Formula; Theory; Result
Ir(111)-supported Pt3In with an intermediate rhenium layer (strain +1.2%, temperature 150 °C); RPBE; "d-band centre -2.71 eV; lowest exchange energy with the second layer 1.63 eV; CO adsorption energy -0.703 eV"
Pd-terminated Pd/Ru bilayer on Pt(111) at an imposed strain ε = +2%; VASP (RPBE); "d-band centre -1.98 eV; lowest exchange energy with the second layer 0.36 eV; height of OH above the scaling line -0.28 eV; overpotential of oxygen reduction 1.06 V"
Au3Pd/Re/Pt(111) at 200 °C; our DFT code (PBE); "d-band centre -4.03 eV; lowest exchange energy with the second layer 0.21 eV; C-O stretch of atop CO 2061 cm⁻¹; desorption temperature 305 K"
Rh on Ir on Pt(111); RPBE; "d-band centre -1.82 eV; lowest exchange energy with the second layer 0.06 eV; height of OH above the scaling line -0.14 eV"
Pd-terminated Pd/Rh bilayer on Ir(111) at an imposed strain ε = −2%; RPBE; "d-band centre -2.21 eV; lowest exchange energy with the second layer 0.64 eV; height of OH above the scaling line 0.15 eV"
Pd/Ag(111) under −1.3% strain; our DFT code (PBE); "d-band centre -1.69 eV; lowest exchange energy with the second layer -0.37 eV; height of OH above the scaling line 0.13 eV; overpotential of oxygen reduction 0.951 V"
Ir3Cu/Ir(111) (ε = +2%, T = 250 °C); our DFT code (PBE); "d-band centre -2.03 eV; lowest exchange energy with the second layer -0.29 eV; CO adsorption energy -2.18 eV; M-CO stretch of atop CO 515 cm⁻¹; C-O stretch of atop CO 2032 cm⁻¹"
Pt/Re(0001) at 150 °C; our DFT code (PBE); "d-band centre -2.83 eV; lowest exchange energy with the second layer 0.12 eV; CO adsorption energy -1.29 eV; M-CO stretch of atop CO 449 cm⁻¹; C-O stretch of atop CO 2057 cm⁻¹"
Pt(111)-supported Pt3Sn with an intermediate rhenium layer (strain +1.2%, temperature 150 °C); VASP (RPBE); "d-band centre -2.64 eV; lowest exchange energy with the second layer 0.46 eV; CO adsorption energy -0.877 eV; C-O stretch of atop CO 2055 cm⁻¹; CO coverage 0.007 ML"
Pt/Os(0001) (ε = −2%, T = 285 °C); RPBE; "d-band centre -2.65 eV; lowest exchange energy with the second layer 1.21 eV; CO adsorption energy -0.733 eV"
Pt-terminated Pt/Rh bilayer on Pd(111) at an imposed strain ε = −1%; VASP (RPBE); "d-band centre -2.21 eV; lowest exchange energy with the second layer 0.19 eV; height of OH above the scaling line 0.16 eV; overpotential of oxygen reduction 0.590 V; overpotential of hydrogen evolution 0.12 V"
Pd/Ir(111) under −0.8% strain; RPBE; "d-band centre -2.27 eV; lowest exchange energy with the second layer 0.80 eV; height of OH above the scaling line 0.05 eV"